DFT results

Compound  Symmetry  System  experiment  Method  Electron affinity [eV]
zinc-blende GaN(110) surface  F4̄3m, No. 216  d_slab = 6.4 Å  GaN (P63mc): electron affinity 4.1 eV (n-type)  DFT (PBE)  4.3